Formula	Space group	Case	Method	Remark	Result
glassy InGaZnO₄	-	Zn atom (bonded to 4 O; to 5 O without the defect; 2.35 Å from the defect) at an O vacancy holding one H (charge -1; as H on metal; the missing O was bonded to 1 In and 2 Zn; nearest metals Zn at 1.9 Å, In at 2.2 Å, Zn at 2.4 Å, Ga at 3.0 Å and Zn at 3.5 Å)	r²SCAN	not checked against measurements; a learned potential made the glass; metals trap two of the electrons, and in HSE06 such forms are almost never as stable as charge +1; without the cell's charged background, about 0.2 eV higher per unit of positive charge; with the core hole its sign may differ	initial-state chemical shift of the Zn 1s binding energy from its mean in the defect-free film 0.33 eV; initial-state zinc 1s core-electron binding energy minus that of the same atom without the defect 0.36 eV
4H-SiC	P63mc	Pt migration by the interstitial mechanism, path: the lowest for long-range travel within one plane, charge +2	PBEsol	a rival form or path lies close; not checked against measurements	lowest principal component of the activation elastic dipole tensor, transition state minus the orientation average of the ground state (positive if the crystal expands) -11.0 eV; intermediate principal value of the saddle-point elastic dipole tensor relative to the orientation-averaged ground state (positive = expansive) 2.6 eV; maximum eigenvalue of the elastic dipole difference P_saddle − ⟨Pgs⟩, with ⟨ ⟩ the average over orientations (positive = expansive) 7.6 eV
Zr₂Si (CuAl₂-type) (110) plane, Zr-terminated, no roughness or adsorbates	-	cut with its top layer 0.87 Å above the next (Si) layer, primitive surface cell	LAK + Boltzmann transport	the same calculation in r2SCAN missed its lab check on pure metals	diffuse scattering fraction 1 - p (0 for specular scattering) 0.303; surface-scattering contribution to the resistivity–thickness product per surface, thick-film limit, averaged over current directions 10.24 μΩ cm nm; resistivity size-effect coefficient per surface, Δρ × t, thick-film limit, transport along [001] 4.55 μΩ cm nm; resistivity size-effect coefficient per surface, Δρ × t, thick-film limit, transport along [11̄0] 15.94 μΩ cm nm; diffuse scattering fraction 1 - p before relaxation (0 for specular scattering) 0.257; (ρ_film − ρ0)·t/2 for a thick film with two identical, totally diffuse surfaces 33.81 μΩ cm nm
non-crystalline In-Zn oxide of metal composition In:Zn = 1:1	-	In atom (bonded to 6 O; 2.73 Å from the defect) at interstitial H (charge +1; as a hydroxyl; nearest metals In at 2.6 Å, Zn at 2.6 Å, In at 2.7 Å, In at 2.9 Å and In at 3.0 Å)	HSE06 on r2SCAN geometries	such values missed their lab check, which had only other elements; a learned potential made the glass; includes a lasting rearrangement of the glass	¹¹⁵In quadrupole coupling C_Q (eQV_zz/h) -271 MHz
first TS of the aqueous SiH₂(GeH₃)-GeH₃ + H₃PO₄ reaction (Si-Ge bond breaking, cluster model of SiGe)	-	3 further explicit waters, etchant at 1 mol/L, direct path with no adduct; at this point: Si-O forms and Si-Ge breaks	B3LYP-D4/C-PCM	-	Si–Ge distance to the leaving group 3.617 Å; abs(ν_imag) 116 cm⁻¹; incipient Si–O bond length 1.718 Å; angle of the bond being formed to the leaving-group bond 171 deg
amorphous SiO₂ surface bearing 4.1 OH groups per nm²	-	reaction O-H* + Ru(cymene)(chd) → O-Ru(cymene)(chd·H)* (Ru(cymene)(chd) = (1,3-cyclohexadiene)(p-cymene)ruthenium) at a full inhibitor layer of acetic acid (bound by AcOH + OH* → C2H3O2* + H2O; 3.4 per nm²), less one molecule per cell,, 1.45 nm² cell	ωB97M-V//r2SCAN+rVV10	not checked against measurements; one patch of a glass that a learned potential made; the slab has a lower form	reaction energy from the separated reactants to the adsorbed products -0.39 eV
non-crystalline Ga-Zn oxide of metal composition Ga:Zn = 2:1	-	O atom (bonded to 2 Ga and 2 Zn; 3.08 Å from the defect) at an O vacancy holding one H (charge +1; as H on metal; the missing O was bonded to 3 Ga; nearest metals Ga at 1.9 Å, Ga at 2.4 Å, Ga at 2.6 Å, Ga at 3.0 Å and Zn at 3.3 Å)	HSE06 on r2SCAN geometries	such values missed their lab check; a learned potential made the glass; includes a lasting rearrangement of the glass	C_Q (e²qQ/h) of ¹⁷O -3.40 MHz
H interstitial near the amorphous SiO₂/amorphous InGaZnO₄ interface	-	3.5 Å into the amorphous InGaZnO4 from interface 1, bonded to 1 O at charge +1, bonded to 1 Ga at charge -1, Fermi level at the VBM of amorphous InGaZnO4, against H2 molecules	r²SCAN	one site in one model; its depth differs with its charge; not checked against measurements	formation energy, charge state -1 3.02 eV